DFT results

PBEsol run on Ir1 Na8 O8 Pt1 (P4/m, #83) (remark: doubtful: a missing or small moment may come from starting with too little spin, or none) finished: density of states within about 0.4 eV of the Fermi level = 0.766 states/eV per atom
PW91 run on AgAlSb4O12 (P2/m) finished: density of states within about 0.4 eV of the Fermi level = 0.064 states/eV per atom
PBEsol run on AuCu3-type LaSn3 finished: density of states within about 0.4 eV of the Fermi level = 0.550 states/eV per atom
PBE run on Ga1 Lu2 Pt8 Sb1 (R3m, #160) finished: density of states within about 0.4 eV of the Fermi level = 0.439 states/eV per atom
LDA run on spinel LiCr2O4 (remark: doubtful: the average over energy may be far from the value at the Fermi level itself, and can even change the other way) finished: density of states within about 0.4 eV of the Fermi level = 0.527 states/eV per atom
PBE run on Co4 Ru1 Si10 (C2/m, #12), ε_[010] = +1.5%, uniaxial finished: density of states within about 0.4 eV of the Fermi level = 0.344 states/eV per atom, energy relative to the unstrained cell = 1.648 meV/atom, uniaxial stress, positive in tension = 2.704 GPa
PBEsol run on Al8 Cd2 Ni1 Pt1 (P2/m, #10), -0.75% biaxial strain parallel to (001) finished: density of states within about 0.4 eV of the Fermi level = 0.306 states/eV per atom, energy relative to the unstrained cell = 1.158 meV/atom, mean in-plane stress, positive in tension = -1.312 GPa
MS2 run on Hf1 Nb1 O8 W2 (C2/m, #12) finished: density of states within about 0.4 eV of the Fermi level = 0.527 states/eV per atom
PBEsol run on PbVGe2 (P3m1), on the lattice of PbSiGe2 finished: density of states within about 0.4 eV of the Fermi level = 0.735 states/eV per atom, spin polarisation near the Fermi level = 6.14 %, largest spin moment on one atom = 0.603 μB
PBEsol run on Nb3 Ni4 Si4 W1 (Pm, #6), -0.8% biaxial strain parallel to (001) finished: density of states within about 0.4 eV of the Fermi level = 0.571 states/eV per atom, energy relative to the unstrained cell = 2.188 meV/atom, mean in-plane stress, positive in tension = -3.100 GPa
r²SCAN run on MnFe2CoNi8 (Pmm2) finished: density of states within about 0.4 eV of the Fermi level = 0.555 states/eV per atom, spin polarisation near the Fermi level = -41.25 %, largest spin moment on one atom = 3.614 μB
PBE run on As7 Ni12 Y2 (P-6, #174), +2% biaxial strain parallel to (0001), zero out-of-plane strain finished: density of states within about 0.4 eV of the Fermi level = 0.645 states/eV per atom, energy relative to the unstrained cell = 10.71 meV/atom, mean in-plane stress, positive in tension = 6.037 GPa